W (Im-3m) was studied in PET-OMAD-S (machine-learned potential), where its shear modulus (Hill average) equals 118.9 GPa, its Young's modulus (Hill average) equals 314.4 GPa, its elastic constant C11 equals 439.1 GPa, its elastic constant C12 equals 222.5 GPa and its elastic constant C44 equals 126.6 GPa. When it is measured, the shear modulus is 151.4 GPa (single crystal, maximum over crystal directions), the Young's modulus is 410 GPa (wire), the C11 is 501 GPa (bcc), the C12 is 198 GPa (cubic, single crystal, 293 K) and the C44 is 160.83 GPa (cubic, single crystal, 297 K).
Within MACE-MPA-0 (machine-learned potential), Co3PtNi8 (C2/m) is found to have a formation energy of 0.00 eV/atom.
HfZr3O8 (P-4m2) (uniaxial strain ε = -1% along [110]) was studied in DFT-PBEsol, where its volume equals 11.0 Å³/atom.
Within PBE0@PBE, AgCl (I41/amd) is found to have a calculated band gap of 3.84 eV. In experiments on AgCl (phase not stated), the band gap is 3.3 eV (single crystal, 4.2 K, indirect).
Within DFT-HSE06, SrCaZrTiO6 (P-42c) (uniaxial strain ε = +2% along [001]) is found to have a calculated smallest direct gap of 4.422 eV.
Bi4S3Te3 (Immm) was studied in rSCAN (remark: doubtful: it includes the strain energy of another functional's geometry), where its formation energy equals 0.05 eV/atom.
Within DFT (LDA), ScMn2AlC (P4/mmm) (alternating spin-up and spin-down (001) planes) is found to have a magnetic moment of 0.00 μB/atom.
In3GaTe4 (Cm) was studied in PBE+D3 (remark: doubtful: it includes the strain energy of another functional's geometry), where its formation energy equals -0.35 eV/atom.